Simulation summary

At the binary-encounter-Bethe (BEB) theory on G0W0 levels//ωB97X-D3(BJ) level, gaseous MoO2HCl (name: chlorohydridodioxomolybdenum) (remark: not checked against measurements) shows a total cross section for ionization by electron impact at 200 eV of 8.81 Å², a total cross section for ionization by electron impact at 500 eV of 5.37 Å² and a total cross section for ionization by electron impact at 1000 eV of 3.30 Å².

At the binary-encounter-Bethe (BEB) theory on G0W0 levels//ωB97X-D3(BJ) level, gaseous c-C4F8 (name: octafluorocyclobutane) (remark: not checked against measurements) shows a total cross section for ionization by electron impact at 200 eV of 13.7 Å², a total cross section for ionization by electron impact at 500 eV of 9.18 Å² and a total cross section for ionization by electron impact at 1000 eV of 5.88 Å².

According to binary-encounter-Bethe (BEB) theory on G0W0 levels//ωB97X-D3(BJ), gaseous POF (name: fluorooxophosphorus) (remark: not checked against measurements) has a total cross section for ionization by electron impact at 200 eV of 4.63 Å², a total cross section for ionization by electron impact at 500 eV of 2.91 Å² and a total cross section for ionization by electron impact at 1000 eV of 1.81 Å².